First-principles data

| Crystal | Space group | Case | Theory | Remark | Result |
|---|---|---|---|---|---|
| CaNi2O5 | Cmcm, #63 | point defect Cu_Ni, 25% Cu doping | r2SCAN+rVV10 | not the ground state; doubtful | net spin moment of the cell 5.903 μB |
| Zr2CoS4 | Cm, #8 | point defect P_S (site 4 of 4), 25% P doping | HSEsol | - | net spin moment of the cell 2.021 μB; largest spin moment on one atom 1.986 μB |
| CrMoF6 | R-3, #148 | substitutional vanadium on the Mo site, site fraction 1/4 | r²SCAN | - | net spin moment of the cell 23 μB; largest spin moment on one atom 2.632 μB |
| GaAlSe3 | - | neutral point defect V_Ga in a sheet, 30-atom host supercell | GAM | - | net spin moment of the cell 1 μB; largest spin moment on one atom 0.234 μB |
| zirconium silicate (ZrSiO4) | I4_1/amd, #141 | point defect B_Si, site fraction 1/8 | PBEsol | - | net spin moment of the cell 1 μB; largest spin moment on one atom 0.159 μB |
| KAlC2O6 | R-3 | neutral Al vacancy, 40-atom cell | r²SCAN | - | net spin moment of the cell 3 μB; largest spin moment on one atom 0.219 μB |
| beta2-Na2ThF6 | - | neutral point defect V_F (12-fold site), 27-atom host supercell | r2SCAN+D3(BJ) | - | net spin moment of the cell 1 μB; largest spin moment on one atom 0.117 μB |
| titanium trisulfide (TiS3) | P2_1/m, #11 | point defect Al_Ti, site fraction 1/8 | rVV10 | doubtful | net spin moment of the cell 0.183 μB; largest spin moment on one atom 0.020 μB |
| InGa3S4 | R3m, #160 | neutral point defect V_In, 32-atom host supercell | r2SCAN+D3(BJ) | doubtful: the moment doesn't fit the electron count, so bands are partly filled on this k-mesh | net spin moment of the cell 0.778 μB; largest spin moment on one atom 0.218 μB |
| BaCu2O2 | I4_1/amd, #141 | point defect Hf_Cu, site fraction 1/12 | PBEsol | doubtful | net spin moment of the cell 0.407 μB; largest spin moment on one atom 0.084 μB |
| arsenic selenide (As2Se3) | C2/m, #12 | point defect Ti_As (3-fold site), site fraction 1/12 | PBEsol+U+SOC | doubtful: the moment doesn't fit the electron count, so bands are partly filled on this k-mesh | net spin moment of the cell 0.502 μB; largest spin moment on one atom 0.377 μB; largest orbital moment on one atom, in size 0.013 μB |
| Cd4Hg2Se5Te | P3m1, #156 | point defect Ga_Hg (site 2 of 2), site fraction 1/6 | BLYP+D3 | doubtful | net spin moment of the cell 0.000 μB; largest spin moment on one atom 0.000 μB |
| Cd4HgZn3Se8 | P3m1, #156 | point defect As_Se (site 4 of 8), site fraction 1/24 | r²SCAN | doubtful: the moment doesn't fit the electron count, so bands are partly filled on this k-mesh | net spin moment of the cell 0.540 μB; largest spin moment on one atom 0.113 μB |
| TiGeSe6 | P-1, #2 | substitutional vanadium on the Ti site, site fraction 1/4 | LDA | - | net spin moment of the cell 1 μB; largest spin moment on one atom 1.149 μB |
| InAl3PAs3 | P3m1, #156 | neutral point defect V_As (site 2 of 3), 32-atom host supercell | LDA | doubtful | net spin moment of the cell 0.467 μB; largest spin moment on one atom 0.022 μB |
| In4N3P | Pm, #6 | neutral point defect P_i, 32-atom host supercell | r2SCAN+D3(BJ) | - | net spin moment of the cell 1 μB; largest spin moment on one atom 0.201 μB |
| beta-gallium nitride | - | point defect Cr_Ga, 6.25% Cr doping | HSE06 | - | net spin moment of the cell 3 μB; largest spin moment on one atom 2.815 μB |
| cubic Hf3N4 | I-43d | Er substituting for Hf, 1 in 12 | r²SCAN | doubtful | net spin moment of the cell 3.455 μB; largest spin moment on one atom 3.021 μB |
| wolframite-type scandium tantalate | - | point defect Cu_Sc, site fraction 1/4 | r²SCAN | - | net spin moment of the cell 2 μB; largest spin moment on one atom 1.042 μB |
| K8BC7 | P2, #3 | well-separated dopants | r²SCAN | - | net spin moment of the cell 2 μB; largest spin moment on one atom 0.175 μB; interaction energy of the pair (negative for attraction) 0.009 eV |
| Fr2AgInCl6 | Fm-3m, #225 | neutral point defect V_Fr, 40-atom host supercell | PBEsol | doubtful | net spin moment of the cell 1 μB |
| rhombohedral BiAlO3 | R3c | Pt substituting for Al, 1 in 8 | vdW-DF | - | net spin moment of the cell 1 μB; largest spin moment on one atom 0.579 μB |
| sphalerite-type cadmium selenide | - | point defect Ti_Cd, site fraction 1/16 | PBEsol | - | net spin moment of the cell 1.925 μB; largest spin moment on one atom 1.292 μB |
| manganese selenide (MnSe) | P4/nmm, #129 | point defect Sb_Mn, site fraction 1/16 | HSE06 | - | net spin moment of the cell 4 μB; largest spin moment on one atom 4.300 μB |